First-principles data

[r²SCAN+rVV10] calcium and tantalum co-doped GaN, rocksalt phase, at 25% and 12.5% of the cation sites, respectively, fully relaxed Ga₃₀Ca₁₂Ta₆N₄₈ supercell, one special quasi-random structure: mean atomic charge of Ga from Bader analysis = 1.61 e, mean atomic charge of Ta from Bader analysis = 2.60 e, mean atomic charge of Ca from Bader analysis = 1.46 e, mean atomic charge of N from Bader analysis = -1.70 e
[CCSD(T)//PBE0-D3(BJ)] the gas-phase reaction GeH3(tBu) → GeH3 + tBu: bond dissociation enthalpy at 298 K = 298.6 kJ/mol
[HSE06 ΔSCF on r²SCAN geometries] amorphous In-Ga-Zn oxide (In:Ga:Zn = 3:1:2), Ga atom (with a share of the trapped electrons; neighbours O at 1.86, 1.88 and 1.97 Å; nearest metal In at 2.61 Å; 4.73 Å from the defect) at interstitial H (charge -1; as a hydroxyl; nearest metals In at 2.3 Å, In at 2.4 Å, In at 2.4 Å, In at 2.8 Å and In at 2.9 Å) (remark: not checked against measurements; a learned potential made the glass; it may ionize in a larger cell; metals trap two of the electrons, and in HSE06 such forms are almost never as stable as charge +1; without the cell's charged background, about 0.2 eV higher per unit of positive charge): Ga 2p core-level shift (CLS) from the mean Ga binding energy in the pristine film = -0.55 eV
[transition-state theory on r²SCAN+rVV10 (no better than guessing on published processes)] bare Co(0001) vs. a-SiO₂ (4.1 OH/nm²), initial uptake of HfCl4 after the inhibitor aniline (100 Pa; a full layer wherever it stays), partial pressure of the precursor: 10 Pa (remark: this method missed its lab check on sticking probabilities; first steps on ideal surfaces, not a film's selectivity; one patch of a glass that a learned potential made; the slab has a lower form; this approach missed its lab check on selectivity; uptake on Co(0001) may be too high): orders of magnitude by which uptake on Co(0001) is faster than on SiO₂ at 150 °C = 0.0, orders of magnitude by which uptake on Co(0001) is faster than on SiO₂ at 250 °C = 0.0
[HSE06-D3(BJ) on r²SCAN+rVV10 geometries] antiparallel bilayer of CdI2-type ZnCl2 on H-MoTe2 in AbA CbA stacking, anion positions in capital letters, lowest plane first, strained to remove the lattice mismatch (remark: not checked against measurements): dipole potential step (upper vacuum relative to lower vacuum) = 137.2 mV
[PBE0-D3(BJ)//ωB97X-D3(BJ)] gaseous RuClBr2, name: dibromochlororuthenium (remark: not checked against measurements; a ground state's spin is unsure): adiabatic ionization potential = 9.17 eV
[optB88-vdW//rev-vdW-DF2] the reaction N(CH3)2* → CH3NCH2* + H* on Mo(110) (remark: not checked against measurements): reaction energy E_rxn, non-interacting separate adsorbates = -0.70 eV
[PBEsol on rescaled r²SCAN geometries] Ag (silver) (Fm-3m, no. 225), In-Pt complex formed by replacing two Ag atoms with one In and one Pt, 108-atom host supercell (remark: the same calculation in r2SCAN missed its lab check on indium's pairs in Cu and Ag): binding energy (most stable structure identified, positive for attraction and negative for repulsion) = 0.113 eV
[r²SCAN+rVV10//rev-vdW-DF2] CH₃CCH₂(ads) on NiSi₂(111) with Si termination (remark: the same calculation in rev-vdW-DF2 missed its lab check): formation energy ΔEf with respect to gaseous CH₄ and H₂ = 2.62 eV
[r²SCAN with semicore states] a-GaZnO (Ga:Zn = 1:2), O atom (bonded to 2 Ga and 1 Zn at 1.87 to 2.04 Å), quenched structure 2, no defects (remark: such values missed their lab check; a learned potential made the glass): nuclear quadrupole coupling constant C_Q of ¹⁷O = 5.27 MHz
[r²SCAN+rVV10] M-phase (P21/c) Hf₀.₅Zr₀.₅O₂ (-101) film with 8 layers of metal ions and vacuum on both sides, layered Hf/Zr ordering, 1 adsorbed NH₃ per face, 35 Å² surface cell (remark: not checked against measurements; sensitive to the arrangement of H; the k-mesh can miss a band edge): χ (bulk CBM, two-surface average) = 0.22 eV
[r²SCAN-D4//ωB97X-D3(BJ)] gas-phase ion-pair dissociation e⁻ + AuCl₃ → AuCl₂⁺ + Cl⁻ + e⁻ (remark: not checked against measurements; a ground state's spin is unsure): 0 K thermochemical threshold energy = 8.20 eV
[ωB97M-V//ωB97X-D3(BJ)] loss of neutral C from gas-phase C(OH)⁺ to give OH⁺ (remark: not checked against measurements): dissociation energy (T = 0 K) = 10.65 eV
[rev-vdW-DF2] CHOH* dissociation to COH* and H* on the Mo/N termination of β-Mo₂N(001) (remark: this method missed its lab check; the program warned about an electronic state; only an estimate, as no saddle converged): ETS − EIS, with the adsorbed reactant as initial state = 0.29 eV
[r²SCAN-D4//ωB97X-D3(BJ)] the gas-phase dissociation AgMe → Ag + CH3 (remark: not checked against measurements): D_0 = 1.73 eV
[transition-state theory on optB88-vdW//r²SCAN+rVV10] a-HfO₂ with an OH site density of 6.7 sites/nm², tetrakis(dimethylamido)hafnium adsorbed on a full inhibitor layer of trichloro(propyl)silane (bound by Si(nPr)Cl3 + H* → SiC3H7Cl2* + HCl; 2.5 per nm²), less one molecule per cell,, simulation cell cross-section 1.19 nm² (remark: not checked against measurements; one patch of a glass that a learned potential made; with estimated vibrations): Arrhenius activation energy of molecular desorption at 250 °C = 1.16 eV, log10 k_des (k_des in s⁻¹) for desorption of the intact molecule at 150 °C = 5.2, log10 k_des (k_des in s⁻¹) for desorption of the intact molecule at 250 °C = 7.9, log10 k_des (k_des in s⁻¹) for desorption of the intact molecule at 350 °C = 9.7
[PBEsol (partly with r²SCAN force constants) + T-matrix and Boltzmann transport] β-silicon nitride, scandium incorporated on the silicon sublattice (Sc(Si)), q = -1, n_def = 1 × 10²⁰ cm⁻³, no scattering by free carriers (remark: the same calculation in r2SCAN missed its lab check on dopants that give free carriers; the defect's scattering is probably a little low; this method makes the pure crystal's conductivity far too high): mode-averaged phonon-defect scattering rate at 2 THz with only the interatomic force constants (IFCs) perturbed = 2.0 ns⁻¹, mode-averaged phonon-defect scattering rate at 3 THz with only the interatomic force constants (IFCs) perturbed = 20 ns⁻¹, mode-averaged phonon-defect scattering rate at 4 THz with only the interatomic force constants (IFCs) perturbed = 46 ns⁻¹, mode-averaged phonon-defect scattering rate at 6 THz with only the interatomic force constants (IFCs) perturbed = 200 ns⁻¹, mode-averaged phonon-defect scattering rate at 8 THz with only the interatomic force constants (IFCs) perturbed = 160 ns⁻¹, mode-averaged phonon-defect scattering rate at 12 THz with only the interatomic force constants (IFCs) perturbed = 94 ns⁻¹
[HSE06 on r²SCAN geometries] amorphous InGaZnO4 of low density (4.75 g/cm³), O atom (bonded to 2 In and 1 Zn at 2.03 to 2.13 Å), defect-free, quenched sample 5 (remark: such values missed their lab check; a learned potential made the glass): nuclear quadrupole coupling constant C_Q of ¹⁷O = 4.22 MHz
[ωB97M-V without VV10//ωB97X-D3(BJ)] gaseous SbS2, name: antimony disulfide (remark: not checked against measurements): static isotropic electronic polarizability α_iso = 14.4 Å^3
[rev-vdW-DF2] α-cristobalite SiO₂(101) slab bearing 4.9 single silanols (≡Si-OH) per square nanometer of surface, band of the Si-O stretch of OH bonded to Si (mixed with the bend of OH bonded to Si; motion of the slab's own bonds; 4 modes per cell) at the reacting site before the step O-H* + Hf(MeCp)2Me(OMe) → O-Hf(MeCp)2(OMe)* + CH4, supercell cross-section 1.6 nm² (remark: not checked against measurements): out-of-plane IR intensity per cell = 320 km/mol
[ωB97M-V/C-PCM//B3LYP-D4] W–O bond cleavage in WO₂(OH)-OWO₂OH (a cluster model of WO₃) by H₃PO₄ in aqueous solution, 3 additional explicit water molecules, 1 M etchant, pathway in which the metal first binds the incoming group (remark: this method missed its lab check; includes the metal's uptake of water; the metal may hold too few waters; forms with a further bridge, which can be much lower, were left out): ΔG of the reactant complex vs. separated reactants (25 °C) = -50.4 kJ/mol, ΔG of TS1 for W-O bond formation at 25 °C with respect to the separate reactants = -57.6 kJ/mol, ΔG of the first intermediate (bond unbroken, new non-aqua ligand on the metal) vs. separated reactants at 25 °C = -70.5 kJ/mol, ΔG_TS2 relative to the free reactants (W-O bond forming, T = 25 °C) = -39.9 kJ/mol, free energy of intermediate 2, with the bond unbroken and a new non-aqua ligand on the metal centre, relative to the isolated reactants at 25 °C = -49.9 kJ/mol, relative free energy of the product complex (PC) at 25 °C, with the sum of the isolated reactants set to zero = 0.2 kJ/mol
[scalar-relativistic r²SCAN] an isolated pair of neutral K and Zn atoms, lowest electronic state found, relative to the separate atoms (remark: not checked against measurements): interatomic potential at 1.1 Å = 57.03 eV, interatomic potential at 1.2 Å = 38.47 eV, interatomic potential at 1.3 Å = 26.27 eV, interatomic potential at 1.4 Å = 18.29 eV, interatomic potential at 1.5 Å = 13.04 eV, interatomic potential at 1.6 Å = 9.521 eV
[ωB97M(2) with measured sublimation enthalpies] reaction Al(C2H5)3(g) + 1/3 [CuI]3(g) → Cu(s) + Al(C2H5)2I(g) + 1/2 C2H4(g) + 1/2 C2H6(g) (remark: the same calculation in ωB97M-V missed its lab check): reaction enthalpy ΔH at T = 298 K = -0.54 eV
[scalar-relativistic r²SCAN] isolated neutral Br–Au atom pair, positive sign corresponds to δ+ on Au, lowest electronic state obtained: dipole moment at a separation of 0.8 Å = -0.18 D, dipole moment at a separation of 0.9 Å = -1.12 D, dipole moment at a separation of 1 Å = -0.40 D, dipole moment at a separation of 1.1 Å = 0.37 D, dipole moment at a separation of 1.2 Å = 0.94 D, dipole moment at a separation of 1.3 Å = 1.32 D
[ωB97X-D3(BJ)] gaseous GeCl3(NH2), name: aminotrichlorogermane: zero-point vibrational energy = 0.830 eV, lowest harmonic vibrational frequency = 99 cm⁻¹, largest harmonic wavenumber = 3673 cm⁻¹
[r²SCAN+rVV10] pseudomorphic Au on bare TiN(111), ending in Ti: ε∥ vs. own fcc (111) (+ tensile, − compressive) = 3.0 %
[LAK ΔSCF on r²SCAN geometries] amorphous mixed oxide of indium, gallium and zinc in the atomic proportions 4:1:1, In atom (neighbours O at 2.00, 2.06, 2.14, 2.16 and 2.40 Å; nearest metal In at 3.04 Å; 2.34 Å from the defect) at an O vacancy (charge +2; the missing O was bonded to 1 In, 1 Ga and 2 Zn; nearest metals In at 2.3 Å, Zn at 2.4 Å, Zn at 2.5 Å, Ga at 3.1 Å and Zn at 3.2 Å) (remark: not checked against measurements; a learned potential made the glass; includes a lasting rearrangement of the glass; without the cell's charged background, about 0.2 eV higher per unit of positive charge): In 3d core-level shift (CLS) from the mean In binding energy in the pristine film = 0.18 eV
[ωB97M-V//ωB97X-D3(BJ)] gas-phase dissociative attachment (e + Zn(OAc)₂ → OAc⁻ + Zn(OAc)) (remark: not checked against measurements): 0 K thermochemical threshold energy = 1.29 eV
[r2SCAN] α-aluminum oxide (R-3c, no. 167), native oxygen interstitial adjacent to carbon incorporated on the aluminum sublattice (Oᵢ–C(Al)), q = -1: O Bader charge (one atom, 3.3 Å from the defect center) = -1.67 e, O Bader charge (one atom, 4.2 Å from the defect center) = -1.66 e, O Bader charge (one atom, 4.6 Å from the defect center) = -1.66 e
[ωB97M-V/SMD//B3LYP-D4] second transition state in the aqueous cleavage of the Si-O bond of SiF3-OSi(CH3)3 (a cluster model of a silylated oxide or low-k film) by HF with H3O⁺, 3 further explicit waters, etchant at 1 mol/L, its parts already together, associative path; at this point: H transfer: WBI of the Si–O bond to the leaving group = 0.59, partial charge on the central Si from IAO population analysis = 2.07 e, IAO atomic charge on the departing O atom = -0.87 e
[scalar-relativistic ωB97M-V] isolated neutral Be–Hg atom pair, lowest electronic state obtained, classical binary collision, repulsive part of the potential only, energy in the centre-of-mass frame (remark: not checked against measurements): MTCS at 100 eV = 2.63 Å², MTCS at 300 eV = 1.47 Å², MTCS at 1000 eV = 0.671 Å², MTCS at 3000 eV = 0.295 Å²
[optB88-vdW//rev-vdW-DF2] CH₃CHO* ⟶ CH₃CO* + H* at the Si-terminated (011) facet of IrSi (lattice constants b < a < c) (remark: the same calculation in rev-vdW-DF2 missed its lab check): ETS − EIS, with the adsorbed reactant as initial state = 0.60 eV, transition-state energy referenced to the vapor-phase reactant = -1.04 eV